According to r²SCAN+rVV10, a single Cu adatom on Si(110), with one H on each top Si atom (unreacted with the surface) (remark: this method missed its lab check) has a binding energy against the free atom (positive if bound) of 1.79 eV.